Computed values

According to r2SCAN, Ba2WO5 in Pnma (+2% uniaxial strain along [001]) has a frequency of the lowest Γ-point optical mode (negative values denote imaginary frequencies) of 44.17 cm^-1, an orientationally averaged electronic relative permittivity ε_r,∞ of 4.205 and an orientationally averaged refractive index in the long-wavelength limit of 2.051. According to HSE06, Hf₂CN₄ in P3̄m1, No. 164 has a calculated energy band gap of 3.53 eV. According to LDA, MnAl₄ in Im3̄m, No. 229 has a calculated energy band gap of 0.00 eV. At the LDA level, Ga₆P₂As₃Sb in P4̄m2, No. 115 (+3% equibiaxial strain in (001)) shows a volume of 22.9 A^3/atom.